DFT results

According to transition-state theory on HSE06-D3(BJ)//r2SCAN+rVV10 with a CCSD(T) cluster correction, the etch step (*Si)(*SiH)2SiH + H2O(g) + H2O(g) → (*Si)(*SiH)SiH(OH) + *SiH2 + H2O(g) (H2O breaking the Si-Si chain bond, with a second H2O as the proton's relay) on H-Si(110) surface with each top Si atom singly terminated (1.25 nm² cell) (remark: r2SCAN+rVV10 missed its lab check on barriers; a lower path may exist) has a log10 of the forward rate constant (s⁻¹) at 25 °C, starting from the adsorbed reactant of -27.0, a log10 of the forward rate constant (s⁻¹) at 250 °C, starting from the adsorbed reactant of -11.7 and a log10 of the forward rate constant (s⁻¹) at 600 °C, starting from the adsorbed reactant of -3.6.

According to transition-state theory on rev-vdW-DF2//r2SCAN+rVV10, the reaction O-H* + SiH4 → O-SiH3* + H2 (first ligand exchange) on amorphous SiO2 with 4.1 OH per nm² (1.45 nm² cell) (remark: r2SCAN+rVV10 missed its lab check on barriers; one patch of a glass that a learned potential made) has a base-10 logarithm of the rate constant (s⁻¹) at 300 °C, with the adsorbed state as the initial state of -0.7 and a base-10 logarithm of the rate constant (s⁻¹) at 400 °C, with the adsorbed state as the initial state of 1.0.

At the transition-state theory on rev-vdW-DF2//r2SCAN+rVV10 level, the reaction SiH2* → SiH* + H* (decomposition of an adsorbed fragment; the group's H moves to a surface Ge atom that is bonded to its site) bridging neighbouring atoms of two dimers in one row (Si and Si) on otherwise bare Si₀.₅Ge₀.₅(001)-2×1 surface, biaxially strained by −2.0% to match the in-plane lattice of Si (2.36 nm² cell) (remark: r2SCAN+rVV10 missed its lab check on barriers; one random arrangement of the alloy; the reference surface relaxed to a lower form) shows a log₁₀ of the first-order rate constant for barrier crossing at 400 °C, in s⁻¹ of 5.1, a log₁₀ of the first-order rate constant for barrier crossing at 600 °C, in s⁻¹ of 6.9, a log₁₀ of the first-order rate constant for barrier crossing at 800 °C, in s⁻¹ of 8.1 and a log₁₀ of the first-order rate constant for barrier crossing at 1000 °C, in s⁻¹ of 8.9.